DFT results

compound  space group  method  remark  electron band mass [m_0]
HfTeS₄  C2/m  rVV10  doubtful  0.21